{"formula": "LuInI6", "sg": "C2", "case": "freestanding sheet, 1L nanosheet", "xc": "HSE06+D3", "valence band maximum below the vacuum level [eV]": 7.1}
{"formula": "CdAl4Sb4S", "sg": "R3m", "case": "(11-20) surface, 6.5 Å film", "xc": "r2SCAN", "valence band maximum below the vacuum level [eV]": 5.3}
{"formula": "(010) ordered Cd0.5Hg0.5S surface", "sg": "Pmc21", "case": "7.2 Å slab", "xc": "PBEsol", "valence band maximum below the vacuum level [eV]": 5.8}
{"formula": "(010) Th2Al2C3 surface", "sg": "Pnnm", "case": "5.8 Å slab", "xc": "PBEsol", "valence band maximum below the vacuum level [eV]": 3.2}